[r²SCAN] orthorhombic La₂Cu₂O₅ (#55), Hf replacing La (Hf_{La}), 1 of 8 replaced: density of electronic states g(E) within roughly 0.4 eV on either side of the Fermi level = 0.260 states/eV per atom
[PBEsol] SnS2 (I-42d), (110) surface, 10.1 Å film: calculated VBM–CBM gap = 1.5 eV [expt.: SnS2 (P-3m1): band gap = 2.1 eV (n-type)]
[HSE06] ThCr2Si2-type RbCo₂Se₂, (100) slab, 7.6 Å thick (remark: doubtful): E_vac − E_F = 3.7 eV
[PBEsol] rhombohedral NaSmSe₂ (#166), (112̄0) slab, 8.4 Å thick: surface energy γ = 0.7 J m-2
[r²SCAN] rhombohedral In₄Al₃P₆As (#160): unit cell dimension a = 4.065 Å, c lattice constant = 69.84 Å
[EAM (force field)] Zr4CoPt (P4/mcc), (101) surface, 6.2 Å film: surface energy γ = 1.7 J m-2
[PBEsol] rhombohedral MgPb₃S₄ (#166): minimum optical phonon frequency ω_min at the Γ point (imaginary modes negative) = 40.98 cm-1
[LDA] L21 NbNi₂Sn, (110) slab, 10.8 Å thick (remark: doubtful: it includes the strain energy of another functional's geometry): surface energy γ = 1.7 J m-2
[rev-vdW-DF2] monoclinic In₂Sb₄Te₉ (#8), 2D sheet, 1-layer-thick film: orientationally averaged effective hole mass (harmonic average) = 0.300 m₀
[PET-OMat-S (machine-learned potential)] monoclinic Y₃Co₇Ni₂ (#12), neutral vacancy on the Ni sublattice (V_{Ni}), 36-atom simulation cell, with respect to the elemental phases: E_f = 1.2 eV
[r²SCAN] Mg3CdZn4S8 (P3m1), neutral Cd-on-Zn antisite (site 4 of 4), 64-atom cell: mean outward displacement of first-shell atoms from the defect site = 0.148 Å, largest displacement of a host atom = 0.205 Å
[MACE-MPA-0 (machine-learned potential)] rhombohedral Ge₁₃Si (#146), Al replacing Ge (Al_{Ge}) (site 5 of 5), 1 of 52 replaced: substitution energy = 0.2 eV
[mBEEF] rhombohedral Sc₂SbS (#160), (112̄0) slab, 5.6 Å thick (remark: doubtful: it includes the strain energy of another functional's geometry): surface energy γ = 0.9 J m-2
[r²SCAN] Pt3Ni (R-3m), (11-20) surface, 4.1 Å film: E_vac − E_F = 4.9 eV
[AM05] Al (I4/mmm), (110) surface, 10.0 Å film (remark: doubtful: it includes the strain energy of another functional's geometry): surface energy γ = 1.2 J m-2 [expt.: Al (Fm-3m): mean surface energy = 0.98 J/m²]
[r²SCAN] orthorhombic In₂AlSb₃ (#59), (100) slab, 12.5 Å thick (remark: doubtful: it includes the strain energy of another functional's geometry): surface energy γ = 0.4 J m-2